First-principles data

Compound; Symmetry; Method; Volume [Å3/atom]
monoclinic NbMoWSSe5; Cm, no. 8; rev-vdW-DF2; 20.4
Al7As3Sb4; R3m; SevenNet-l3i5 (machine-learned potential); 27.3